First-principles data

Formula	Symmetry	Case	Functional	Result
Zn3Hf	No. 74	-	r²SCAN	density 9.73 g/cm^3; formation energy ΔE_cp relative to the most competing phases 26 meV atom⁻¹; cohesive energy of the solid 2.91 eV atom⁻¹; N(E_F) 0.53 per eV per atom
AgCu2Ir	No. 99	-	r²SCAN	density 13.09 g/cm^3; formation energy ΔE_cp relative to the most competing phases 34 meV atom⁻¹; cohesive energy of the solid 4.41 eV atom⁻¹; N(E_F) 0.43 per eV per atom
In3FeCaO4	No. 8	-	r²SCAN	density 6.58 g/cm^3; formation energy ΔE_cp relative to the most competing phases 70 meV atom⁻¹; cohesive energy of the solid 4.50 eV atom⁻¹; N(E_F) 0.12 per eV per atom
MoCuO4	No. 15	-	r²SCAN+U	density 3.72 g/cm^3; formation energy ΔE_cp relative to the most competing phases 61 meV atom⁻¹
NbGe5	No. 14	-	r²SCAN	density 6.33 g/cm^3; formation energy ΔE_cp relative to the most competing phases 79 meV atom⁻¹; cohesive energy of the solid 4.39 eV atom⁻¹; N(E_F) 0.14 per eV per atom
Ta6GeBi	No. 139	-	r²SCAN	density 14.40 g/cm^3; formation energy ΔE_cp relative to the most competing phases 68 meV atom⁻¹; cohesive energy of the solid 6.84 eV atom⁻¹; N(E_F) 0.46 per eV per atom
Mn5Nb2Ti3	No. 166	spin-restricted	r²SCAN	density 7.33 g/cm^3; cohesive energy of the solid 4.28 eV atom⁻¹; N(E_F) 0.934 per eV per atom
V5Mg3O8	No. 131	-	r²SCAN+U	density 4.80 g/cm^3; formation energy ΔE_cp relative to the most competing phases 21 meV atom⁻¹